Calculated properties

With DFT (r2SCAN), we obtain for BaGe2PtSn [#107] a shortest Pt–Ge distance of 2.55 Å, a shortest Pt–Sn distance of 2.71 Å and a shortest Ba–Ge distance of 3.50 Å.
With DFT (r2SCAN), we obtain for SrIrCuZn [R3m] a shortest Ir–Zn distance of 2.50 Å, a shortest Cu–Zn distance of 2.53 Å and a shortest Sr–Cu distance of 2.90 Å.
With DFT (r2SCAN), we obtain for Ge2HfSc2 [#127] a dNN(Ge–Ge) of 2.74 Å, a shortest Hf–Ge distance of 2.77 Å and a shortest Sc–Ge distance of 2.77 Å.
Calculations on TlAl2Br8 [C2/m] with r2SCAN+rVV10 yield a shortest Al–Br distance of 2.27 Å and a shortest Tl–Br distance of 2.98 Å.
Calculations on BiSb4Y5 [#71] with r2SCAN+rVV10 yield a shortest Y–Sb distance of 3.08 Å and a shortest Y–Bi distance of 3.10 Å.
Calculations on Ga2HfNb2 [#127] with DFT (r2SCAN) yield a dNN(Ga–Ga) of 2.48 Å, a shortest Nb–Ga distance of 2.66 Å and a shortest Hf–Ga distance of 2.79 Å.
Calculations on AlCa2Pt4Sn3 [#115] with DFT (r2SCAN) yield a shortest Pt–Sn distance of 2.61 Å, a shortest Pt–Al distance of 2.62 Å and a shortest Ca–Sn distance of 3.37 Å.
Calculations on CoCu5Sc6 [#71] with DFT (r2SCAN) yield a shortest Sc–Cu distance of 2.75 Å and a shortest Sc–Co distance of 2.76 Å.
With DFT (r2SCAN), we obtain for MgCu2Si [Cmcm] a shortest Cu–Si distance of 2.35 Å and a shortest Mg–Si distance of 2.63 Å.
Calculations on AlY6Zn5 [#65] with DFT (r2SCAN) yield a shortest Y–Zn distance of 3.06 Å and a shortest Y–Al distance of 3.11 Å.
Calculations on HfPd2Sb [#194] with DFT (r2SCAN) yield a shortest Pd–Sb distance of 2.69 Å and a shortest Pd–Hf distance of 2.89 Å.
With DFT (r2SCAN), we obtain for IrSn6Y2 [#65] a shortest Ir–Sn distance of 2.73 Å, a dNN(Sn–Sn) of 2.94 Å and a shortest Y–Sn distance of 3.19 Å.
With DFT (r2SCAN), we obtain for Ga2GePd8 [#71] a shortest Pd–Ga distance of 2.54 Å and a shortest Pd–Ge distance of 2.58 Å.
Calculations on BaNb2O8Ti [#12] with DFT (r2SCAN) yield a shortest Nb–O distance of 1.79 Å, a shortest Ti–O distance of 1.91 Å and a shortest Ba–O distance of 2.75 Å.
Calculations on GeKO5Pu [#15] with DFT (r2SCAN) yield a shortest Ge–O distance of 1.76 Å, a shortest Pu–O distance of 2.06 Å and a shortest K–O distance of 2.58 Å.
Calculations on B7Co12Y2 [#174] with DFT (r2SCAN) yield a shortest Co–B distance of 1.97 Å and a shortest Y–B distance of 2.68 Å.
With DFT (r2SCAN), we obtain for BaO2Pd [#63] a shortest Pd–O distance of 2.04 Å and a shortest Ba–O distance of 2.69 Å.
Calculations on Tl2ErF5 [Immm] with DFT (r2SCAN) yield a shortest Er–F distance of 2.14 Å and a shortest Tl–F distance of 2.69 Å.
With DFT (r2SCAN), we obtain for LiS3SeSn2 [#166] a shortest Li–S distance of 2.40 Å, a shortest Sn–S distance of 2.59 Å and a shortest Li–Se distance of 2.73 Å.
Calculations on In3La12Sn [#123] with DFT (r2SCAN) yield a dNN(La–La) of 3.56 Å, a shortest La–Sn distance of 3.56 Å and a shortest La–In distance of 3.59 Å.
Calculations on Ag3As7Sn [#11] with DFT (r2SCAN) yield a dNN(As–As) of 2.43 Å, a shortest Ag–As distance of 2.61 Å and a shortest Sn–As distance of 2.71 Å.
Calculations on Na2Ni5O10 [#2] with r2SCAN+U yield a shortest Ni–O distance of 1.85 Å and a shortest Na–O distance of 2.32 Å.
Calculations on BiLa2Se [#166] with r2SCAN+rVV10 yield a shortest La–Se distance of 3.11 Å and a shortest La–Bi distance of 3.25 Å.
With r2SCAN+rVV10, we obtain for Fe2KRbS4 [#5] a shortest Fe–S distance of 2.22 Å, a shortest K–S distance of 3.34 Å and a shortest Rb–S distance of 3.36 Å.
Calculations on AgKO4S [#159] with DFT (r2SCAN) yield a shortest S–O distance of 1.47 Å, a shortest Ag–O distance of 2.32 Å and a shortest K–O distance of 2.82 Å.
With DFT (r2SCAN), we obtain for Al2Fe3W [#123] a shortest Fe–Al distance of 2.53 Å and a shortest W–Fe distance of 2.59 Å.
With DFT (r2SCAN), we obtain for Al6GaMg [#38] a dNN(Al–Al) of 2.81 Å, a shortest Ga–Al distance of 2.81 Å and a shortest Mg–Ga distance of 2.85 Å.
Calculations on AcAg5S4 [#2] with DFT (r2SCAN) yield a shortest Ag–S distance of 2.37 Å and a shortest Ac–S distance of 2.95 Å.
Calculations on Nb2Pd9Y [#123] with DFT (r2SCAN) yield a shortest Nb–Pd distance of 2.73 Å, a dNN(Pd–Pd) of 2.77 Å and a shortest Y–Pd distance of 2.82 Å.
Calculations on Ag2FPd [#187] with DFT (r2SCAN) yield a shortest Ag–F distance of 2.46 Å and a shortest Pd–Ag distance of 2.81 Å.
Calculations on Li3PuSb2 [P-3m1] with DFT (r2SCAN) yield a shortest Li–Sb distance of 2.75 Å, a dNN(Li–Li) of 2.86 Å and a shortest Pu–Sb distance of 3.23 Å.
Calculations on AuPd4Sn3Sr2 [#115] with DFT (r2SCAN) yield a shortest Pd–Sn distance of 2.62 Å, a shortest Pd–Au distance of 2.73 Å and a shortest Sr–Pd distance of 3.43 Å.